1. PdSi2Y3Zn3 (P31m, trigonal), neutral missing Y atom, 27-site supercell, all Δμ = 0 relative to the elemental phases: MS-PBEl (remark: doubtful: it includes the strain energy of another functional's geometry) defect formation energy 3.78 eV